Within transition-state theory on HSE06-D3(BJ)//r2SCAN+rVV10, the reaction OctPO3H2 → C8H18O3P* + H* (by O-H scission, opening one of the surface's Si-O bonds; OctPO3H2 = octylphosphonic acid) on amorphous SiO2 with 4.1 OH per nm² (2.90 nm² cell, gas at 10 Pa) (remark: r2SCAN+rVV10 missed its lab check on sticking probabilities; a lower path may exist; one patch of a glass that a learned potential made; the slab has a lower form) is found to have a Arrhenius activation energy of the reaction from the adsorbed state (250 °C) of 0.66 eV, a log10 of the rate constant of the reaction from the adsorbed state in s⁻¹ (250 °C) of 5.7, a log10 of the reverse rate constant in s⁻¹ (250 °C) of 5.1 and a log10 of the forward rate per site in s⁻¹, ignoring the reverse reaction (250 °C) of 4.2.